DFT results

cubic Mn2CoIn (F-43m, cubic), V_{Mn}^0 defect (next to 4 Co and 4 Mn), relative to the pure elements, supercell of 32 atoms by DFT-r2SCAN (remark: doubtful: the run may have ended in a false, metastable or unconverged electronic or spin state) => defect formation enthalpy ΔHf 4.81 eV
monoclinic Sr2GdRuO6 (P21/c, monoclinic), Sr_{Gd}^0 defect, relative to the pure elements, supercell of 40 atoms by SevenNet-l3i5 (machine-learned potential) (remark: not the ground state) => defect formation enthalpy ΔHf 2.95 eV
Pt5SSe4Te5 (P3m1), neutral Cu interstitial, 45-atom cell, from the pure elements by rVV10 => defect formation enthalpy ΔHf 0.95 eV
hexagonal YPd2Al3 (P6/mmm, hexagonal), V_{Pd}^0 defect, relative to the pure elements, supercell of 54 atoms by optB88-vdW (remark: doubtful: it includes the strain energy of another functional's geometry) => defect formation enthalpy ΔHf 2.12 eV
triclinic Pb3S2Te (P-1, triclinic), V_{Pb}^0 defect (next to 3 S and 3 Te), relative to the pure elements, supercell of 24 atoms by PET-OMat-S (machine-learned potential) => defect formation enthalpy ΔHf 1.76 eV
HfCrAlC (P-6m2), neutral Al interstitial, 32-atom cell, from the pure elements by r2SCAN+rVV10 (remark: doubtful: it includes the strain energy of another functional's geometry) => defect formation enthalpy ΔHf 0.76 eV
monoclinic Ga2Al6As5Sb3 (Cm, monoclinic), As_{Ga}^0 defect (next to 2 As and 2 Sb), relative to the pure elements, supercell of 32 atoms by PET-OMat-S (machine-learned potential) => defect formation enthalpy ΔHf 1.41 eV
GaBPAs (R3m), neutral B-on-As antisite, under -1.2% of biaxial strain in the (0001) plane (on the ordered crystal's own axes), 28-atom cell, from the pure elements by SCAN+rVV10 => defect formation enthalpy ΔHf 2.86 eV
trigonal ZrPdTe4 (P-3m1, trigonal), V_{Pd}^0 defect, relative to the pure elements, supercell of 24 atoms by r2SCAN+rVV10 => defect formation enthalpy ΔHf 2.41 eV
monoclinic Ba2SrB2O6 (C2/m, monoclinic), Li_{i}^0 defect, relative to the pure elements, supercell of 33 atoms by MACE-MPA-0 (machine-learned potential) => defect formation enthalpy ΔHf 0.19 eV
Ta4FeP (P4/mcc), neutral Fe vacancy, 24-atom cell, from the pure elements by DFT-HSE06 (remark: doubtful: it includes the strain energy of another functional's geometry) => defect formation enthalpy ΔHf 1.46 eV
triclinic Ta8Nb2C5 (P-1, triclinic), V_{Ta}^0 defect (site 2 of 4), relative to the pure elements, supercell of 30 atoms by DFT-r2SCAN => defect formation enthalpy ΔHf 5.41 eV
Nb4Rh (R-3m), neutral Rh vacancy, 35-atom cell, Nb-rich by DFT-HSE06 (remark: doubtful: it includes the strain energy of another functional's geometry) => defect formation enthalpy ΔHf 3.22 eV
monoclinic V6C5 (C2/m, monoclinic), v_{C}^0 defect (site 2 of 3), vanadium-rich, 33 atoms/cell by DFT-PBEsol => defect formation enthalpy ΔHf 0.12 eV
monoclinic CsH4AlO2F4 (C2/c, monoclinic), V_{F}^0 defect (site 1 of 2), relative to the pure elements, supercell of 24 atoms by r2SCAN+D3(BJ)-ATM (remark: doubtful: a label or description may not fit the structure that was computed) => defect formation enthalpy ΔHf 6.86 eV
trigonal Hf3Ti2W3C4 (P3m1, trigonal), Ti_{W}^0 defect (site 1 of 3), relative to the pure elements, supercell of 48 atoms by SG4 (remark: doubtful: it includes the strain energy of another functional's geometry) => defect formation enthalpy ΔHf -2.14 eV
tetragonal TaCu3Zn2 (P4/mmm, tetragonal), H_{i}^0 defect, relative to the pure elements, supercell of 24 atoms by DFT-r2SCAN (remark: doubtful) => defect formation enthalpy ΔHf -0.10 eV
tetragonal HfZrN2O (I4mm, tetragonal), H_{i}^0 defect, relative to the pure elements, supercell of 25 atoms by rev-vdW-DF2 (remark: doubtful: it includes the strain energy of another functional's geometry) => defect formation enthalpy ΔHf 1.61 eV
monoclinic Ge9Si5 (Cm, monoclinic), V_{Ge}^0 defect (site 3 of 9), silicon-rich, 42 atoms/cell by vdW-DF3-opt2 (remark: doubtful: it includes the strain energy of another functional's geometry) => defect formation enthalpy ΔHf 2.81 eV
tetragonal Ca2RhPt3Sn4 (P-4m2, tetragonal), V_{Pt}^0 defect (4-fold site), relative to the pure elements, supercell of 30 atoms by rev-vdW-DF2 (remark: doubtful: it includes the strain energy of another functional's geometry) => defect formation enthalpy ΔHf 0.52 eV
cubic ScCu6O8 (Fm-3m, cubic), Cu_{i}^0 defect, relative to the pure elements, supercell of 60 atoms by PET-OMAD-S (machine-learned potential) => defect formation enthalpy ΔHf 2.02 eV
Ti2TaW2N5 (P3m1), neutral W-on-Ti antisite (site 2 of 2), 40-atom cell, from the pure elements by DFT-PBEsol => defect formation enthalpy ΔHf 1.66 eV
trigonal Ti2Sn3S6Se4 (P3m1, trigonal), Se_{S}^0 defect (site 4 of 6), relative to the pure elements, supercell of 45 atoms by MACE-MPA-0+D3(BJ) (machine-learned potential) => defect formation enthalpy ΔHf 0.26 eV
orthorhombic HfRhAs (Pnma, orthorhombic), V_{As}^0 defect, relative to the pure elements, supercell of 24 atoms by DFT-r2SCAN => defect formation enthalpy ΔHf 3.19 eV